First-principles data

When As substituting for Si in Sc3PdAl3Si2 (space group P31m) (1 in 6) is calculated with DFT (PBEsol) (remark: doubtful: the average over energy may be far from the value at the Fermi level itself, and can even change the other way), the average DOS within approximately ±0.4 eV of the Fermi level is 0.461 states/eV per atom.